Within DFT (PBEsol), Ru3WO8 (space group R-3) is found to have a crystallographic density Dx of 8.885 g/cc, an average nearest-neighbor distance of 1.969 Å, a cell length a of 6.834 Å, a lattice constant c of 8.525 Å and a mean bond length between the Ru site and its 6 nearest neighbours of 1.998 Å.

Within HSE06@PBE, wurtzite SiGe (space group P63mc) is found to have a calculated minimum vertical band gap of 0.970 eV.